Compound	Symmetry	System	Theory	Result
CeIrAl4Ga2	P4/mmm	-	DFT-HSE06	density of states within about 0.2 eV of the Fermi level 0.352 states/eV per atom
Ba3VN3	Cmcm	using the Sr3VN3 cell parameters	DFT-PBEsol	density of states within about 0.4 eV of the Fermi level 0.237 states/eV per atom
ScTiNb2Si2	Ima2	-	DFT-PBEsol	volume 17.0 Å³ per atom
HfTiSnS6	R3	-	HSE06+D3	computed band gap 1.34 eV